Simulation summary

[PBEsol ΔSCF on r2SCAN+rVV10 geometries] pristine tungsten (110) substrate, surface W atom (bonded to 10 W, and to W of the adsorbate; level with the adsorbate-free surface's top heavy atom; one of 2 alike) beside the adsorbed product of the step WF4* → WF3* + F* (earlier: WF6 dissociates at its bond to F, then the fragment gives F to the face), coverage = 0.88/nm2 (remark: its lab check passed, but had no case like this; the product may have lower forms): W 4f7/2 BE (vs. EF, one-point calibration to experiment) = 31.01 eV, W 4f7/2 BE shift from the substrate signal = -0.38 eV